Computed values

Al4PdNaAs2 (R-3m) | DFT-PBEsol | ΔHf: -0.53 eV/atom
Al2SiO5 (C2/c) | DFT-r2SCAN | ΔHf: -3.18 eV/atom [observed: Al2SiO5 (phase not stated): formation enthalpy = -619.5 kcal/mol (298 K)]
Y5ZrN4F4 (R-3m) | r2SCAN+D4 | ΔHf: -2.83 eV/atom
Hg3Sr3Sb4 (P2/m) | DFT-r2SCAN | ΔHf: -0.69 eV/atom
cubic langbeinite-type K2Cd2S3O12 | DFT-HSE06 | ΔHf: -1.64 eV/atom
Pd2H3 (R-3c) | DFT-r2SCAN | ΔHf: 0.00 eV/atom
LuZrCo4 (F-43m) | DFT-r2SCAN | ΔHf: -0.20 eV/atom
ordered Sn0.5Ge0.5Te (P21/m) | r2SCAN+rVV10 | ΔHf: -0.13 eV/atom
Ag3PSe4 (C2) | r2SCAN+rVV10 | ΔHf: -0.13 eV/atom
Ge3SbO8 (Immm) | DFT-r2SCAN | ΔHf: -1.57 eV/atom
FeCuBi2O6 (R3) | r2SCAN+U | ΔHf: -1.24 eV/atom
KBe2AlO4 (P-3m1) | DFT-r2SCAN | ΔHf: -2.71 eV/atom
Ca4LaBiTa2O12 (P1) | DFT-r2SCAN | ΔHf: -3.13 eV/atom
LaTbSbS (R3m) | rev-vdW-DF2 | ΔHf: -1.68 eV/atom
Al5CoTe3O18 (Cmm2) | DFT-r2SCAN | ΔHf: -2.18 eV/atom
Ta2MoCN2 (Amm2) | DFT-r2SCAN | ΔHf: -0.93 eV/atom
TiGe3O8 (Cmmm) | DFT-r2SCAN | ΔHf: -2.17 eV/atom
TiRhBe2 (Fm-3m) | DFT-r2SCAN | ΔHf: -0.50 eV/atom
Mo2HfO8 (R-3m) | r2SCAN+rVV10 | ΔHf: -2.50 eV/atom
rhombohedral Al4C3 (R-3m) | HSE06+D3 | ΔHf: -0.20 eV/atom [observed: formation enthalpy = -50 kcal/mol]
AuMgSb (F-43m) | DFT-r2SCAN | ΔHf: -0.48 eV/atom
InNb2O6 (C2/m) | DFT-r2SCAN | ΔHf: -2.52 eV/atom
TiV4MoSi2 (P-4m2) | DFT-r2SCAN | ΔHf: -0.48 eV/atom
ordered NbGa1.5Al2.5Si (P321) | DFT-PBEsol | ΔHf: -0.23 eV/atom
Al2SmC2 (P-3m1) | DFT-r2SCAN | ΔHf: -0.40 eV/atom
Na2Si3B12 (P42/mmc) | r2SCAN+rVV10 | ΔHf: 0.11 eV/atom
Ti4Co3CaO12 (R3) | r2SCAN+U | ΔHf: -2.71 eV/atom
RuFeSi3 (P21/c) | DFT-r2SCAN | ΔHf: -0.40 eV/atom
ZnTiWO6 (P21) | DFT-r2SCAN | ΔHf: -2.46 eV/atom
Sc3C4 (P4/mcc) | DFT-r2SCAN | ΔHf: -0.52 eV/atom
Ca3Al2Cr3O12 (Ia-3d) | r2SCAN+U | ΔHf: -2.82 eV/atom
NOPF6 (Pc) | r2SCAN+rVV10 | ΔHf: -2.14 eV/atom